* Rb5K3Th2Se8 (P1): DFT-LDA (remark: doubtful: it includes the strain energy of another functional's geometry) mixing energy relative to K4ThSe4 and Rb4ThSe4 in the C2/m structure 2.410 meV atom⁻¹